{"formula": "single ruthenium adatom on Cu(100) whose surface layer is a quarter Sb", "xc": "RPBE", "remark": "not checked against measurements; the adatom is metastable, as it's lower once it enters or rearranges the surface; it may sink or react before it hops; the added element's arrangement is assumed", "exchange-mechanism migration barrier of the adatom at the surface [eV]": 0.043}